First-principles data

When InGaAl2N4 (R3m) is calculated with rSCAN, the average volume per atom is 11.9 Å³ per atom.

When YFe2GeSi (I4mm) (-0.75% biaxial strain in the (001) plane) is calculated with mBEEF (remark: doubtful: it relaxed to a cell whose proportions differ from the given one's by over 8%), the magnetic moment per atom is 1.01 μ_B/atom.